formula & system & method & remark & result \\
\hline
initial complex formed between RhCl(CO) and HI in the gas phase before the oxidative-addition step that yields RhHClI(CO) & triplet spin state & PBE0-D3(BJ)//ωB97X-D3(BJ) & not checked against measurements & enthalpy change from the free reactants at 298 K -50.1 kJ mol⁻¹ \\
α-cristobalite SiO$_2$(101) slab bearing 4.9 single silanols (≡Si-OH) per square nanometer of surface & band of the antisymmetric N-C stretch of CH3 bonded to N (mixed with the skeletal bend at Si bonded to C, two N and O; the higher in wavenumber of 2 such; one mode per cell) at the reacting site after the step O-H* + SiMe2(NMe2)2 → O-SiMe(NMe2)2* + CH4, computational cell 1.6 nm² in area & r2SCAN+rVV10 & not checked against measurements; the product may have lower forms & IR intensity per cell with the field normal to the surface 12 km/mol \\
amorphous In-Ga-Zn oxide (In:Ga:Zn = 1:1:2) & In atom (neighbours O at 2.11, 2.12, 2.13, 2.15 and 2.19 Å; nearest metal Zn at 2.89 Å; 3.03 Å from the defect) at an O vacancy holding two H (charge +1; as two H on metals; the missing O was bonded to 1 Ga and 2 Zn; nearest metals Ga at 1.9 Å, Zn at 2.0 Å, Zn at 2.2 Å, Zn at 3.2 Å and Ga at 3.3 Å) & HSE06 on r2SCAN geometries & a learned potential made the glass; the structure isn't a minimum in HSE06; this form is never the stable one in HSE06 & integrated s spin density within the atom's PAW sphere -0.001 electrons; l = 1 projected spin population in the atom's PAW augmentation sphere -0.002 electrons; d-projected spin population within the atomic PAW sphere 0.000 electrons \\
gas-phase reaction Al(Me-amd)(CH3)2 → AlH(CH3)2 + CH3NC(CH3)NCH2 & Me-amd: N,N'-dimethylacetamidinate & CCSD(T)//PBE0-D3(BJ) & the same calculation in ωB97M-V missed its lab check & 298 K enthalpy of reaction 310.8 kJ mol⁻¹ \\
CsCl-type RuAl(110) / N-terminated rock-salt TaN(111) (7 atomic planes) / CsCl-type RuAl(110) junction & stacking sequence from the bottom, 8:12:8 surface-cell match, coherency strain at most 3%, relative azimuthal rotation of close-packed rows between neighbours 7° then 7° & DFT-PBEsol & the same calculation in r2SCAN missed its lab check; an idealized interface; a layer is distorted or partly rebuilt & work of adhesion between the TaN and the upper RuAl 2.13 J m-2 \\
monoclinic zirconium dioxide & fluorine–hydrogen complex ($\mathrm{F_{O}}$–$\mathrm{H_{i}}$), charge 0, on the O site with 3 Zr at 2.05 to 2.16 Å, atom: O with 4 Zr at 2.08 to 2.30 Å, 4.0 Å from the defect & HSE06 ΔSCF on r2SCAN geometries & such values missed their lab check & O 1s core-level shift relative to the same site in the perfect crystal 0.24 eV; ΔE$_B$(O 1s) relative to the perfect-crystal O site average 0.49 eV \\
H2 adsorbed on Mo(110) precovered with 2.7 CH2CHCH2 per nm² & 1.12 nm² cell & rev-vdW-DF2 & this method missed its lab check on clean surfaces; it may split as it lands & adsorption energy relative to that on the clean surface (positive = destabilized) 0.00 eV \\
Ti-doped Σ7 (21-30)[0001] symmetric tilt grain boundary of hcp Ru & optimal segregation site, A = 0.61 nm² per solute atom & DFT-r2SCAN & - & nearest Ru neighbor distance of the Ti solute 2.66 Å; Bader charge on the Ti solute atom 1.49 e; Hirshfeld magnetic moment on the Ti solute atom 0.00 Bohr magnetons; Voronoi atomic volume of segregated Ti 16.9 Å3 \\
[TiO(C$_2$H$_4$NO$_2$)(OH)$_2$(H$_2$O)]− in water & distorted octahedral, singlet, ligand bound by 1 amine N and 1 carboxyl O; ligand, in any protonation state: glycinate & ωB97M-V/SMD//B3LYP-D4 with no outer waters & - & HOMO energy level (E$_{HOMO}$) -9.903 eV; E$_{LUMO}$ (possibly a diffuse state) 0.787 eV; continuum solvation energy -347.8 kJ mol⁻¹; dipole moment about the center of mass 9.20 D \\
Si(100)-(2×1), with one Cl on each dimer atom & Mo atom (in Cl2MoO2; bonded to 2 O and 2 Cl, and to Cl of the surface) of reacted MoO2Cl2 (turned into Cl3MoO2 (with Cl from the slab, on Si)), coverage 0.85 per nm² & r2SCAN on r2SCAN+rVV10 geometries & other products may be lower & ground-state partial charge on Mo from Bader analysis 2.44 e \\
gaseous RuCp(allyl)⁻ & doublet, anion of: (allyl)(cyclopentadienyl)ruthenium & ωB97X-D3(BJ) & - & E$_{ZPE}$ 4.141 eV \\
gas-phase dissociative electron attachment e⁻ + HfCp2F2 → HfCp2F + F⁻ & - & r2SCAN-D4//ωB97X-D3(BJ) & not checked against measurements & thermochemical threshold E$_{th}$(0 K) 2.96 eV \\
bare Cu(111) & inhibitor layer of diethyl sulfide (bound by Et2S → C4H9S* + ½ H2), 1.48 nm² cell & RPBE//r2SCAN+rVV10 & r2SCAN+rVV10 missed its lab check on layers' densities and losses; the full layer is unfavourable at 200 °C and 100 Pa & reaction energy per newly adsorbed molecule as the surface density rises from 2 to 2.7 molecules/nm² 1.69 eV; reaction energy per newly adsorbed molecule as the surface density rises from 2.7 to 3.4 molecules/nm² 2.38 eV \\
low-density amorphous InGaZnO$_4$ (5.24 g/cm³) & Zn atom (bonded to 4 O; 2.57 Å from the defect) at interstitial H (charge +1; as a hydroxyl; nearest metals Zn at 2.5 Å, Zn at 2.6 Å, Zn at 2.6 Å, In at 2.7 Å and In at 3.2 Å) & LAK on r2SCAN geometries & such values missed their lab check; a learned potential made the glass; includes a lasting rearrangement of the glass & nuclear quadrupole coupling constant C_Q of ⁶⁷Zn -22.4 MHz \\
extra O atom at an interstitial site in an Pt(111)/a-SiO$_2$/Pt(111) sandwich & within the electrode, d = 3.9 Å from interface 1, 9.9×10¹³ cm^-2 & DFT-HSE06 & one site in one model; includes a wider rearrangement of the stack; run without spin; only its sign was checked against measurements & electron Schottky barrier shift (positive if the effective work function rises) 0.00 eV \\
sinoite (disilicon dinitride oxide) & sodium in an interstitial position ($\mathrm{Na_{i}}$) & DD-RSH-CAM & this charge state isn't settled & shortest Na–O separation, defect charge -1 2.10 Å; shortest Na–O separation, defect charge -2 2.32 Å; shortest Na–N separation, defect charge -3 2.32 Å \\